Simulation summary

- Cd<sub>3</sub>Be<sub>5</sub>S<sub>4</sub>Se<sub>4</sub> (P3m1), at a pressure of 8 GPa: DFT-PBEsol directional harmonic mean hole mass ⟨1/m<sub>h</sub>*⟩⁻¹ 0.335 m_0
- WMo2Se6 (P-6m2), -1.5% biaxial strain in the (0001) plane: r2SCAN+D3(BJ) directional harmonic mean hole mass ⟨1/m<sub>h</sub>*⟩⁻¹ 1.227 m_0, strain-induced change in total energy 7.121 meV per atom, mean in-plane stress (negative in compression) -3.569 GPa
- CdZrSi<sub>2</sub>O<sub>7</sub> (C2), -4.5% [100] uniaxial strain: DFT (LDA) (remark: doubtful) directional harmonic mean hole mass ⟨1/m<sub>h</sub>*⟩⁻¹ 1.883 m_0
- Cu<sub>2</sub>InGaS<sub>4</sub> (I-42m): TASK directional harmonic mean hole mass ⟨1/m<sub>h</sub>*⟩⁻¹ 0.550 m_0
- Li<sub>3</sub>GaH<sub>6</sub> (C2/m): DFT-r2SCAN directional harmonic mean hole mass ⟨1/m<sub>h</sub>*⟩⁻¹ 0.450 m_0
- RbAlSe2O8 (P-3m1), at 8 GPa: DFT-r2SCAN (remark: doubtful) directional harmonic mean hole mass ⟨1/m<sub>h</sub>*⟩⁻¹ 2.964 m_0
- SrLuCuS<sub>2</sub>Se (Cmcm): WC directional harmonic mean hole mass ⟨1/m<sub>h</sub>*⟩⁻¹ 0.527 m_0
- C<sub>17</sub>H<sub>22</sub>B<sub>10</sub> (P-1), at a pressure of 1.5 GPa: rVV10 (remark: doubtful) directional harmonic mean hole mass ⟨1/m<sub>h</sub>*⟩⁻¹ 3.046 m_0
- 1T-platinum disulfide (P-3m1), under biaxial strain of +3% in the (10-10) plane, other dimensions fixed: rVV10 (remark: doubtful) directional harmonic mean hole mass ⟨1/m<sub>h</sub>*⟩⁻¹ 0.455 m_0
- FrAg<sub>2</sub>CuSe<sub>2</sub> (C2/m): mBJ directional harmonic mean hole mass ⟨1/m<sub>h</sub>*⟩⁻¹ 0.886 m_0
- Cd<sub>2</sub>HgZnS<sub>4</sub> (Pm), +1.5% (001) biaxial strain: DFT-PBEsol directional harmonic mean hole mass ⟨1/m<sub>h</sub>*⟩⁻¹ 0.292 m_0, strain-induced change in total energy 2.691 meV per atom, mean in-plane stress (negative in compression) 1.335 GPa
- AgAsF<sub>4</sub> (P4/mmm): DFT-PBEsol (remark: doubtful) directional harmonic mean hole mass ⟨1/m<sub>h</sub>*⟩⁻¹ 6.020 m_0
- H<sub>2</sub>MgF<sub>4</sub> (C2/m): rev-vdW-DF2 directional harmonic mean hole mass ⟨1/m<sub>h</sub>*⟩⁻¹ 3.086 m_0
- YLuTa<sub>2</sub>O<sub>8</sub> (I-4): DFT-PBEsol directional harmonic mean hole mass ⟨1/m<sub>h</sub>*⟩⁻¹ 1.886 m_0
- PbHfN<sub>2</sub> (P4/nmm): MS2 directional harmonic mean hole mass ⟨1/m<sub>h</sub>*⟩⁻¹ 0.215 m_0
- LaFCl<sub>2</sub> (R3m), +0.5% [1-100] uniaxial strain: rev-vdW-DF2 directional harmonic mean hole mass ⟨1/m<sub>h</sub>*⟩⁻¹ 1.115 m_0, strain-induced change in total energy 0.145 meV per atom, axial stress under uniaxial loading (tensile positive) 0.390 GPa